Computed values

compound	space group	system	measured	functional	remark	result
Ni₅Hg	Cmmm	-	-	DFT (PBEsol)	-	cell volume per atom 12 Å^3/atom
Zn2SiO4	P-3m1	-	Zn2SiO4 (R-3): formation enthalpy = -1636.7 kJ/mol (298 K)	r2SCAN meta-GGA	-	formation energy per atom -2.2 eV atom⁻¹
Ba₂N₆BrCl	Pm	-	-	HSE06+BSE	-	median of the optical transition energies 8.550 eV
BaZnIn₃	I4mm	Al_Zn, 1 in 5	-	r2SCAN meta-GGA	-	unit-cell parameter a 4.806 angstrom; unit cell dimension c 11.94 angstrom; mean dopant-site bond length (CN = 5) 2.840 angstrom; change in cell volume per atom 0.431 %
LaY₂Sc₂	P4/mbm	(101) surface, 11.5 Å film	-	vdW-DF3-opt1	doubtful: it includes the strain energy of another functional's geometry	surface formation energy 1.1 J/m2
HgSb₂SeSCl₂	Cm	-	-	DFT (PBEsol)	-	formation energy per atom -0.4 eV atom⁻¹
Ba₂AuO₂I	R3̄m	(112̄0) surface, 4.3 Å film	-	DFT (PBEsol)	-	IP 3.6 eV
MgCd₃S₂Te₂	Cm	-	-	SCAN+rVV10	doubtful	hole conductivity effective mass (directional harmonic mean) 0.304 m_0